{"formula": "ordered AcSb₀.₅As₀.₅", "sg": "P6₃/mmc", "xc": "r2SCAN+rVV10", "density [g/cm³]": 7.44, "cohesive energy [eV/atom]": 4.94}
{"formula": "Ca₆SnTe₇F₄₂", "sg": "R3", "xc": "DFT-r2SCAN", "density [g/cm³]": 3.33, "energy above competing phases [meV/atom]": 101, "cohesive energy [eV/atom]": 4.03}
{"formula": "Sc₁₀V₁₀C₁₉", "sg": "R-3m", "xc": "DFT-r2SCAN", "density [g/cm³]": 4.64, "cohesive energy [eV/atom]": 6.52, "states at Fermi level [per eV per atom]": 0.352}
{"formula": "La47Ni15ZnC", "sg": "P1", "case": "no spin", "xc": "DFT-r2SCAN", "density [g/cm³]": 6.53, "cohesive energy [eV/atom]": 4.27, "states at Fermi level [per eV per atom]": 1.078}